Within r²SCAN shifted to the HSE06 gap, Na2CaC2O6 (space group R-3, No. 148) is found to have an onset of direct absorption at 1 per μm of 7.19 eV, a computed onset above band gap of 0.56 eV, an onset of direct absorption at 10 per μm of 8.36 eV, a direct absorption at 589 nm of 0.00 per μm and an efficiency of an ideal solar cell 0.5 μm thick by direct absorption of 0.0 %.
Within r²SCAN, Pd2LaBaAs2 (space group P-3m1, No. 164) is found to have a nearest neighbours (Pd–As) of 2.53 Å, a nearest neighbours (La–As) of 3.23 Å and a nearest neighbours (Ba–Pd) of 3.46 Å.